First-principles data

calcite-type GaBO$_{3}$, substitutional silicon on the boron site, 1 in 8 | MACE-MPA-0 (machine-learned potential) | substitution energy: 0.54 eV